Simulation summary

- C11H21AlO6 [P-1]: r2SCAN+rVV10 mean Bader charge (Al) 2.47 e, mean Bader charge (H) 0.03 e, mean Bader charge (C) 0.40 e, mean Bader charge (O) -1.23 e
- Rb2EuCl4 [I4/mmm]: HSE06 computed least direct gap 2.69 eV
- YHf2ZrN4 [Imma]: r²SCAN colour CIELAB (L*) 94, colour CIELAB (a*) -9, colour CIELAB (b*) 30, colour CIELAB (C*) 32
- Gd2GaSbO7 [Imma]: r²SCAN electron mass (along a) 0.37 m_e, electron mass (along c) 0.40 m_e, electron mass (along b) 0.41 m_e
- Hf12InAl3 [P4/mmm]: r²SCAN field gradient Vzz (In) 1.71 ×10²¹ V/m², field gradient's asymmetry (In) 0.00, quadrupole coupling size (In) 31.9 MHz, highest NQR line (In) 5.32 MHz
- V2Ni8Pd [P-1]: r²SCAN net moment 0.00 μB per atom
- Ba2BiIrO6 [P-1]: r²SCAN mean electron mass 2.50 electron masses
- Rb3IO5 [Cmcm]: r2SCAN shifted to the HSE06 gap onset of direct absorption at 1 per μm 4.74 eV, computed onset above band gap 0.84 eV, onset of direct absorption at 10 per μm 5.49 eV, direct absorption at 589 nm 0.00 per μm, efficiency of an ideal solar cell 0.5 μm thick by direct absorption 0.0 %
- BaSnF6 [Cmme]: r2SCAN shifted to the HSE06 gap onset of direct absorption at 1 per μm 7.02 eV, computed onset above band gap 0.12 eV, onset of direct absorption at 10 per μm 7.55 eV, direct absorption at 589 nm 0.00 per μm, efficiency of an ideal solar cell 0.5 μm thick by direct absorption 0.0 %
- C18H10Cl8CuF4N2S2 [P-1]: r2SCAN+rVV10 elastic constant (C44) 7.0 GPa, elastic constant (C55) 6.2 GPa, elastic constant (C66) 6.5 GPa, elastic constant (C14) 1.2 GPa, elastic constant (C15) 1.4 GPa, elastic constant (C16) 0.2 GPa
- CoPd3In2Se6 [P-3m1]: r²SCAN resistivity times mean free path along worst axis 39.2 ×10⁻¹⁶ Ω m²
- Na2WO4 [Fd-3m]: r²SCAN shear modulus 33.9 GPa, Young's modulus 85.6 GPa, Poisson ratio 0.26, density 5.20 g/cm³, hydrostatic bulk modulus 60.2 GPa, universal anisotropy index 0.08
- K3AcNb2O8 [P-3m1]: r²SCAN electron mass (in the ab plane) 0.53 m_e, electron mass (along c) 0.72 m_e
- MgCo4O8 [R3m]: HSE06 sizes of the largest moments within atomic spheres (Co) 2.48 μB, sizes of the largest moments within atomic spheres (O) 0.19 μB
- CaYCu10 [Pmmm]: r²SCAN mean Bader basin volume (Ca) 13.2 Å³, mean Bader basin volume (Y) 15.2 Å³, mean Bader basin volume (Cu) 14.7 Å³
- Ra2CeTaO6 [C2/m]: r2SCAN+U energy of formation -3.43 eV per atom